Computed values

Calculations on BiCrTeO6 [P312] with r2SCAN yield a maximum local moment m_max of 2.39 μB, a saturation magnetization of 0.00 T and an energy of the lowest non-ferromagnetic order relative to the ferromagnetic state of -9 meV per magnetic atom.
Calculations on Eu3(BO3)2 [C2/m] with r2SCAN yield a maximum local moment m_max of 6.76 μB, a saturation magnetization of 1.71 T, an absolute spin polarisation at the Fermi level of 99 % and an energy of the lowest non-ferromagnetic order relative to the ferromagnetic state of 12 meV per magnetic atom.
Calculations on U₂GeO₂ [P3̄m1, No. 164] with r2SCAN yield a maximum local moment m_max of 1.90 μB, a saturation magnetization of 0.00 T, an absolute spin polarisation at the Fermi level of 0.0 % and an energy of the lowest non-ferromagnetic order relative to the ferromagnetic state of -6 meV per magnetic atom.
With r2SCAN+U, we obtain for LiFe₅O₈ (lithium ferrite) [P6₃mc, No. 186] a maximum local moment m_max of 3.91 μB, a saturation magnetization of 0.40 T and an energy of the lowest non-ferromagnetic order relative to the ferromagnetic state of -192 meV per magnetic atom. In experiments on LiFe5O8 (P4332), the saturation magnetisation is 0.39 T (saturation).
With r2SCAN, we obtain for Mg4MnO5 [I4/m] a maximum local moment m_max of 4.12 μB, a saturation magnetization of 0.00 T and an energy of the lowest non-ferromagnetic order relative to the ferromagnetic state of -36 meV per magnetic atom.
Calculations on olivine lithium cobalt arsenate with r2SCAN+U yield a maximum local moment m_max of 2.62 μB, a saturation magnetization of 0.00 T and an energy of the lowest non-ferromagnetic order relative to the ferromagnetic state of -12 meV per magnetic atom.
With r2SCAN, we obtain for ThV₂Si₂C [P4/mmm, No. 123] (remark: the magnetic order is undecided) a maximum local moment m_max of 0.46 μB, a saturation magnetization of 0.00 T, an absolute spin polarisation at the Fermi level of 0.0 % and an energy of the lowest non-ferromagnetic order relative to the ferromagnetic state of -1 meV per magnetic atom.
Calculations on Sr₄Cr₃O₇ [Immm, No. 71] with r2SCAN yield a maximum local moment m_max of 2.72 μB, a saturation magnetization of 0.00 T and an energy of the lowest non-ferromagnetic order relative to the ferromagnetic state of -306 meV per magnetic atom.
With r2SCAN, we obtain for NiTcO2(OH)2 [Fdd2] a maximum local moment m_max of 1.62 μB, a saturation magnetization of 0.00 T and an energy of the lowest non-ferromagnetic order relative to the ferromagnetic state of -158 meV per magnetic atom.
Calculations on UNi₂Si₃ [I4/mmm, No. 139] with r2SCAN yield a maximum local moment m_max of 1.97 μB, a saturation magnetization of 0.00 T, an absolute spin polarisation at the Fermi level of 0.0 % and an energy of the lowest non-ferromagnetic order relative to the ferromagnetic state of -63 meV per magnetic atom.
Calculations on CuMn₂F₆ [P1, No. 1] with r2SCAN+U yield a maximum local moment m_max of 4.19 μB, a saturation magnetization of 0.41 T and an energy of the lowest non-ferromagnetic order relative to the ferromagnetic state of -39.4 meV per magnetic atom.
With r2SCAN, we obtain for LiFeRuI6 [P312] a maximum local moment m_max of 3.80 μB and a saturation magnetization of 0.00 T.
With PBE, we obtain for Na2EuHg2 [P-3m1] a maximum local moment m_max of 6.91 μB, a saturation magnetization of 0.00 T, an absolute spin polarisation at the Fermi level of 0.0 % and an energy of the lowest non-ferromagnetic order relative to the ferromagnetic state of -2 meV per magnetic atom.
Calculations on Fe₄F₁₃ [R3̄m, No. 166] with r2SCAN+U yield a maximum local moment m_max of 4.08 μB, a saturation magnetization of 0.00 T and an energy of the lowest non-ferromagnetic order relative to the ferromagnetic state of -166 meV per magnetic atom.
With r2SCAN, we obtain for CsCo₂S₃ [Cmcm, No. 63] a maximum local moment m_max of 2.14 μB, a saturation magnetization of 0.00 T, an absolute spin polarisation at the Fermi level of 0.0 % and an energy of the lowest non-ferromagnetic order relative to the ferromagnetic state of -102 meV per magnetic atom.
Calculations on CrF₃ (chromium(III) fluoride) [R3̄c, No. 167] with PBE yield a maximum local moment m_max of 2.33 μB, a saturation magnetization of 0.00 T and an energy of the lowest non-ferromagnetic order relative to the ferromagnetic state of -15.6 meV per magnetic atom. Measurements on it find an ordered moment of 3 μB (for Cr, 4.2 K).